{"formula": "indium zinc oxide (amorphous, 1 In per 2 Zn)", "case": "In atom (bonded to 6 O; to 5 O without the defect; 2.78 Å from the defect) at interstitial H (charge +1; as a hydroxyl; nearest metals Zn at 2.3 Å, In at 2.5 Å, In at 2.6 Å, In at 2.8 Å and In at 2.9 Å)", "xc": "LAK on r2SCAN geometries", "remark": "such values missed their lab check, which had only other elements; a learned potential made the glass", "¹¹⁵In nuclear quadrupole coupling constant (C_Q) [MHz]": -344}
{"formula": "indium gallium oxide (amorphous, 1 In per 2 Ga)", "case": "In atom (bonded to 6 O at 2.15 to 2.28 Å), defect-free, melt-quenched sample 4", "xc": "LAK on r2SCAN geometries", "remark": "such values missed their lab check, which had only other elements; a learned potential made the glass", "¹¹⁵In nuclear quadrupole coupling constant (C_Q) [MHz]": -107}
{"formula": "a-InGaZnO (In:Ga:Zn = 2:1:3)", "case": "In atom (bonded to 6 O; 2.82 Å from the defect) at interstitial H (charge -1; as a hydroxyl; nearest metals Zn at 2.4 Å, Ga at 2.4 Å, In at 2.6 Å, In at 2.8 Å and Zn at 3.0 Å)", "xc": "r²SCAN", "remark": "such values missed their lab check, which had only other elements; a learned potential made the glass; metals trap two of the electrons, and in HSE06 such forms are almost never as stable as charge +1", "¹¹⁵In nuclear quadrupole coupling constant (C_Q) [MHz]": 155, "η (EFG)": 0.44}
{"formula": "indium zinc oxide (amorphous, 1 In per 3 Zn)", "case": "In atom (bonded to 6 O; 3.37 Å from the defect) at interstitial H (charge +1; as a hydroxyl; nearest metals Zn at 2.2 Å, Zn at 2.3 Å, Zn at 2.5 Å, Zn at 2.7 Å and Zn at 2.7 Å)", "xc": "HSE06 on r2SCAN geometries", "remark": "such values missed their lab check, which had only other elements; a learned potential made the glass", "¹¹⁵In nuclear quadrupole coupling constant (C_Q) [MHz]": -80}
{"formula": "indium gallium oxide (amorphous, 3 In per 1 Ga)", "case": "In atom (bonded to 5 O; to 6 O without the defect; 2.36 Å from the defect) at an O vacancy (charge +2; the missing O was bonded to 4 In; nearest metals In at 2.2 Å, In at 2.4 Å, In at 2.7 Å, In at 2.7 Å and In at 3.3 Å)", "xc": "HSE06 on r2SCAN geometries", "remark": "such values missed their lab check, which had only other elements; a learned potential made the glass; includes a lasting rearrangement of the glass", "¹¹⁵In nuclear quadrupole coupling constant (C_Q) [MHz]": 299}
{"formula": "indium gallium oxide (amorphous, 1 In per 1 Ga)", "case": "In atom (bonded to 6 O; to 5 O without the defect; 2.74 Å from the defect) at interstitial H (charge +1; as a hydroxyl; nearest metals In at 2.5 Å, Ga at 2.7 Å, In at 2.7 Å, In at 2.8 Å and Ga at 2.9 Å)", "xc": "LAK on r2SCAN geometries", "remark": "such values missed their lab check, which had only other elements; a learned potential made the glass", "¹¹⁵In nuclear quadrupole coupling constant (C_Q) [MHz]": -372}
{"formula": "amorphous In-Zn oxide (In:Zn = 2:1)", "case": "In atom (bonded to 6 O at 2.10 to 2.28 Å), defect-free, quenched sample 5", "xc": "LAK on r2SCAN geometries", "remark": "such values missed their lab check, which had only other elements; a learned potential made the glass", "¹¹⁵In nuclear quadrupole coupling constant (C_Q) [MHz]": 155}
{"formula": "low-density amorphous InGaZnO4 (5.53 g/cm³)", "case": "In atom (neighbours O at 2.06, 2.19, 2.24 and 2.32 Å; H at 1.73 Å; nearest metal Zn at 2.94 Å; 1.73 Å from the defect) at an O vacancy with one H 4.3 Å away (charge +1; as H on metal; the missing O was bonded to 3 Ga and 1 Zn; the metals nearest to the vacant site are Ga at 2.1 Å, Zn at 2.2 Å, Ga at 2.4 Å, Ga at 2.5 Å and Ga at 3.1 Å)", "xc": "r²SCAN", "remark": "such values missed their lab check, which had only other elements; a learned potential made the glass; the structure isn't a minimum in HSE06", "¹¹⁵In nuclear quadrupole coupling constant (C_Q) [MHz]": -315, "η (EFG)": 0.60}
{"formula": "a-InGaZnO (In:Ga:Zn = 1:4:1)", "case": "In atom (bonded to 5 O; to 6 O without the defect; 2.52 Å from the defect) at an O vacancy holding one H (charge -1; as H on metal; the missing O was bonded to 1 In and 3 Ga; nearest metals Ga at 1.8 Å, Ga at 2.0 Å, In at 2.5 Å, Ga at 2.5 Å and Ga at 3.1 Å)", "xc": "r²SCAN", "remark": "such values missed their lab check, which had only other elements; a learned potential made the glass; metals trap two of the electrons, and in HSE06 such forms are almost never as stable as charge +1", "¹¹⁵In nuclear quadrupole coupling constant (C_Q) [MHz]": 197, "η (EFG)": 0.55}
{"formula": "a-InGaZnO (In:Ga:Zn = 1:2:1)", "case": "In atom (with a share of the trapped electrons; neighbours O at 2.13, 2.16, 2.16 and 2.58 Å; nearest metal Zn at 2.59 Å; 2.55 Å from the defect) at an O vacancy holding one H (charge -1; as H on metal; the missing O was bonded to 1 In, 1 Ga and 1 Zn; nearest metals Ga at 1.8 Å, Zn at 2.1 Å, In at 2.6 Å, Zn at 3.0 Å and Ga at 3.2 Å)", "xc": "HSE06 on r2SCAN geometries", "remark": "such values missed their lab check, which had only other elements; a learned potential made the glass; it may ionize in a larger cell; metals trap two of the electrons, and in HSE06 such forms are almost never as stable as charge +1", "¹¹⁵In nuclear quadrupole coupling constant (C_Q) [MHz]": -313, "η (EFG)": 0.31}
{"formula": "amorphous In-Ga-Zn oxide (In:Ga:Zn = 3:2:1)", "case": "In atom (bonded to 6 O at 2.05 to 2.55 Å), defect-free, quenched sample 6", "xc": "LAK on r2SCAN geometries", "remark": "such values missed their lab check, which had only other elements; a learned potential made the glass; the sign means little, as η is near 1", "¹¹⁵In nuclear quadrupole coupling constant (C_Q) [MHz]": 277}
{"formula": "a-InGaZnO (In:Ga:Zn = 2:3:1)", "case": "In atom (neighbours O at 2.03, 2.09 and 2.10 Å; H at 1.72 Å; nearest metal In at 3.16 Å; 1.72 Å from the defect) at an O vacancy holding two H (charge 0; as two H on metals; the missing O was bonded to 2 In and 1 Ga; nearest metals Ga at 1.8 Å, In at 2.1 Å, In at 2.5 Å, Ga at 3.0 Å and Zn at 3.0 Å)", "xc": "r²SCAN", "remark": "such values missed their lab check, which had only other elements; a learned potential made the glass", "¹¹⁵In nuclear quadrupole coupling constant (C_Q) [MHz]": -309, "η (EFG)": 0.52}
{"formula": "indium zinc oxide (amorphous, 5 In per 1 Zn)", "case": "In atom (bonded to 5 O at 2.04 to 2.23 Å) (the lower in coupling of 2 such), defect-free, melt-quenched sample 5", "xc": "LAK on r2SCAN geometries", "remark": "such values missed their lab check, which had only other elements; a learned potential made the glass", "¹¹⁵In nuclear quadrupole coupling constant (C_Q) [MHz]": 63}
{"formula": "In2O3 (amorphous)", "case": "In atom (bonded to 6 O at 2.07 to 2.52 Å), defect-free, melt-quenched sample 7", "xc": "LAK on r2SCAN geometries", "remark": "such values missed their lab check, which had only other elements; a learned potential made the glass; the sign means little, as η is near 1", "¹¹⁵In nuclear quadrupole coupling constant (C_Q) [MHz]": -272}
{"formula": "a-InGaZnO (In:Ga:Zn = 2:2:1)", "case": "In atom (bonded to 5 O; 2.80 Å from the defect) at interstitial H (charge -1; as a hydroxyl; nearest metals In at 2.6 Å, Ga at 2.7 Å, In at 2.8 Å, Ga at 2.8 Å and In at 2.8 Å)", "xc": "r²SCAN", "remark": "such values missed their lab check, which had only other elements; a learned potential made the glass; metals trap two of the electrons, and in HSE06 such forms are almost never as stable as charge +1; includes a lasting rearrangement of the glass", "¹¹⁵In nuclear quadrupole coupling constant (C_Q) [MHz]": 176, "η (EFG)": 0.84}
{"formula": "a-InGaZnO (In:Ga:Zn = 3:1:1)", "case": "In atom (neighbours O at 2.10, 2.21, 2.23, 2.35 and 2.40 Å; H at 1.81 Å; nearest metal Zn at 2.95 Å; 1.81 Å from the defect) at an O vacancy with one H 2.2 Å away (charge -1; as H on metal; the missing O was bonded to 2 In and 1 Zn; the metals nearest to the vacant site are In at 1.6 Å, Zn at 1.7 Å, In at 2.4 Å, Ga at 3.3 Å and In at 3.5 Å)", "xc": "HSE06 on r2SCAN geometries", "remark": "such values missed their lab check, which had only other elements; a learned potential made the glass; it may ionize in a larger cell; metals trap two of the electrons, and in HSE06 such forms are almost never as stable as charge +1", "¹¹⁵In nuclear quadrupole coupling constant (C_Q) [MHz]": -366, "η (EFG)": 0.43}